Computed values

According to r2SCAN meta-GGA, orthorhombic ScInS₃ [Cmc2₁, no. 36] (remark: doubtful: it includes the strain energy of another functional's geometry) has a ΔEf of -1.4 eV per atom.
According to PET-OMat-S (machine-learned potential), trigonal Au₃CuIn₂ [P3m1, no. 156] has a bulk modulus B0 of 70 GPa.
At the rigid-ion Morse (force field) level, tetragonal ZrGeO₄ [I4̄m2, no. 119] (remark: doubtful: it relaxed to a cell whose proportions differ from the given one's by over 8%) shows a second-order elastic constant C44 of 60.74 GPa, a Poisson's ratio from the Hill-averaged bulk and shear moduli of 0.331, a longitudinal wave speed cL in a polycrystal of 7.997 km s⁻¹, a transverse wave speed cT in a polycrystalline solid of 4.020 km s⁻¹ and a Debye temperature from elastic constants of 581.1 K.
According to r2SCAN+rVV10, hexagonal CaNiSi₂ [P6₃/mmc, no. 194] ([0001] axis strained uniaxially by +2%) has a DOS within ~0.2 eV of EF of 0.294 states/eV per atom, a strain energy Es of 2.211 meV atom⁻¹ and a σ (uniaxial, tension positive) of 2.034 GPa.